Computed values

Formula & Case & Theory & Remark & Specific resistance added to the clean boundary's [fΩ m²] & Specific resistance [fΩ m²] & Mean electron reflection probability [%] & Landauer conductance per area [×10¹⁵ S/m²] \\
\hline
F at the Σ3 (111) symmetric tilt boundary about [1-10] in bcc W & interstitial solute, areal density 5.75 nm⁻² & LAK + Landauer transport & the same calculation in r2SCAN missed its lab check on pure metals' clean boundaries; the solute changed the boundary's structure; may not be converged & 0.29 & 1.97 & 59.2 & 0.3007 \\